Calculated properties

r²SCAN+rVV10 run on Cu2 K2 S4 Ti1 (C222, no. 21) finished: total magnetic moment per atom = 0.0 μ_B/atom
r²SCAN run on Bi1 Li1 Sr1 (P63/mmc, no. 194) finished: formation energy per atom = -1.0 eV atom⁻¹
HSE06 run on double perovskite Cs2CuSbCl6 finished: calculated band-gap energy = 1.9 eV; vs measured: Cs2CuSbCl6 (double perovskite, Fm-3m): optical gap = 1.5 eV (film, 298 K, direct, UV-Vis Tauc plot)
r²SCAN+U run on Co1 Na2 O4 Ru1 (P2/m, no. 10) (remark: the magnetic order is undecided) finished: highest magnetic moment on any atom = 2.55 μ_B, saturation magnetization = 0.00 T, lowest energy among non-FM spin configurations, referenced to FM = -22 meV per magnetic atom